Simulation summary

Compound; Space group; Functional; Remark; Gap slope with pressure [meV/GPa]; Calculated gap slope with log volume [eV]; Calculated least direct gap slope with log volume [eV]; Hydrostatic bulk modulus [GPa]; observed
AlGaMgTe4; I-4; r2SCAN+rVV10; -; -84.4; 2.69; -2.18; 31.9; -
NASICON-type TlTi2P3O12; -; r2SCAN meta-GGA; -; 50.0; -6.26; -6.49; 125; -
Ba2CaB2O6; C2/m; r2SCAN meta-GGA; -; 45.9; -3.64; -3.64; 79.2; -
thenardite-type Cd2SiO4; -; r2SCAN meta-GGA; -; 28.1; -3.46; -3.64; 123; bulk modulus 119.5 GPa (thenardite structure, high-pressure structure refinement)
KSmTe2; R-3m; r2SCAN+rVV10; 4f levels left out; -80.2; 2.48; 2.04; 31.0; -
Au2ZnF8; C2/m; r2SCAN+rVV10; -; -55.8; 2.25; 2.29; 40.3; -
CrRb2O4; Pnma; r2SCAN meta-GGA; -; 6.5; -0.18; -0.18; 28.0; -
PHSF2; P21/c; r2SCAN+rVV10; -; -204; 2.04; 2.02; 10.0; -